First-principles data

| Crystal | Space group | System | Functional | Remark | Result |
|---|---|---|---|---|---|
| K2NaScF6 | P4/mmm, No. 123 | ε_biax = -0.8% in the (110) plane | LDA | doubtful | harmonic average of the effective mass of holes over crystal directions 8.890 m_0 |
| Ti2Pt2SiGe | P-4m2, No. 115 | ε_biax = -1.6% in the (001) plane | PBE | - | harmonic average of the effective mass of holes over crystal directions 0.691 m_0; E_strain 5.378 meV atom⁻¹; average in-plane stress (σxx + σyy)/2 (tensile > 0) -3.020 GPa |
| InPS4 | I-4 | +1% uniaxial strain along [100] | PBE | doubtful | harmonic average of the effective mass of holes over crystal directions 0.954 m_0 |
| SnSi2Ge3 | Cc, No. 9 | ε_biax = -0.75% in the (001) plane | r2SCAN | - | harmonic average of the effective mass of holes over crystal directions 0.125 m_0; E_strain 1.637 meV atom⁻¹; average in-plane stress (σxx + σyy)/2 (tensile > 0) -1.383 GPa |
| K5CuSb2 | R-3m, No. 166 | ε_biax = -2.4% in the (0001) plane | LDA | doubtful | harmonic average of the effective mass of holes over crystal directions 2.438 m_0 |
| W3MoS4Se4 | P3m1, No. 156 | -2.4% strain applied along the [1-100] axis | GFN1-xTB (tight binding) | - | harmonic average of the effective mass of holes over crystal directions 1.559 m_0 |
| Ge2SeTe | - | sheet, +2% uniaxial strain in its plane, at right angles to a shortest lattice vector, other dimensions held | GLLB-SC | - | harmonic average of the effective mass of holes over crystal directions 0.216 m_0 |
| KBiO2 | R-3m, No. 166 | at 7.5 GPa | BLYP | doubtful | harmonic average of the effective mass of holes over crystal directions 2.196 m_0 |
| In5Ga3Se5S3 | Pm, No. 6 | ε_biax = +2% in the (001) plane | PBE+D3(BJ) | doubtful: the gap is so narrow that the bands may be inverted | harmonic average of the effective mass of holes over crystal directions 0.104 m_0 |
| cubic barium titanium oxide | Pm-3m, No. 221 | ε_biax = -0.75% in the (001) plane | r2SCAN | - | harmonic average of the effective mass of holes over crystal directions 1.119 m_0 |
| YGaAl2N4 | C2/m | +1% uniaxial strain along [100], other dimensions held | LAK | doubtful: it relaxed to a cell whose proportions differ from the given one's by over 8% | harmonic average of the effective mass of holes over crystal directions 0.495 m_0; E_strain 1.100 meV atom⁻¹; uniaxial normal stress (compression negative) 3.495 GPa |
| B12PbSn | P4/mmm | - | PBE | doubtful | harmonic average of the effective mass of holes over crystal directions 0.415 m_0 |
| Sr2HfTiO6 | Pmm2 | +1.5% uniaxial strain along [100] | PBEsol | doubtful | harmonic average of the effective mass of holes over crystal directions 1.317 m_0 |
| Tl3AsS3 | R3m, No. 160 | at 1.5 GPa | GLLB-SC | - | harmonic average of the effective mass of holes over crystal directions 0.417 m_0 |
| Se3Cl2 | P21/c | +1.2% uniaxial strain along [100] | PBE+D3(BJ) | doubtful | harmonic average of the effective mass of holes over crystal directions 1.871 m_0 |
| Cs2Ca2Cl5Br | Cmmm | - | RPBE | doubtful | harmonic average of the effective mass of holes over crystal directions 1.796 m_0 |
| Ge2Sc2Se5 | P-3m1, No. 164 | - | r2SCAN+rVV10 | - | harmonic average of the effective mass of holes over crystal directions 0.470 m_0 |
| Mg3Al2N4 | C2/c | - | GLLB-SC | - | harmonic average of the effective mass of holes over crystal directions 0.800 m_0 |
| Zn3SSeTe | P3m1, No. 156 | ε_biax = +0.75% in the (0001) plane | PBE | - | harmonic average of the effective mass of holes over crystal directions 0.209 m_0; E_strain 0.745 meV atom⁻¹; average in-plane stress (σxx + σyy)/2 (tensile > 0) 0.800 GPa |
| InAlO3 | R32, No. 155 | - | PW91 | doubtful | harmonic average of the effective mass of holes over crystal directions 1.727 m_0 |
| Ti2N2O | Cmc21, No. 36 | - | r2SCAN | doubtful | harmonic average of the effective mass of holes over crystal directions 1.799 m_0 |
| Ca3Sn2O7 | Cmcm, No. 63 | - | mBJ | - | harmonic average of the effective mass of holes over crystal directions 2.529 m_0 |
| SrCaTiSnO6 | I-4, No. 82 | ε_biax = -1.5% in the (100) plane | PBE | doubtful | harmonic average of the effective mass of holes over crystal directions 2.023 m_0 |
| ordered In0.75Al0.25N | Pm, No. 6 | ε_biax = -1.5% in the (001) plane | r2SCAN | - | harmonic average of the effective mass of holes over crystal directions 0.293 m_0; E_strain 5.708 meV atom⁻¹; average in-plane stress (σxx + σyy)/2 (tensile > 0) -4.105 GPa |